{"compound": "Hf2PdNi3Al2 (11-20) surface", "space_group": "P3m1, trigonal", "system": "4.1 Å film", "method": "r2SCAN", "γ_surf [J m⁻²]": 2.08}
{"compound": "Ti2PdN (11-20) surface", "space_group": "P63/mmc, hexagonal", "system": "4.4 Å film", "method": "HSE06", "remark": "doubtful: it includes the strain energy of another functional's geometry", "γ_surf [J m⁻²]": 2.13}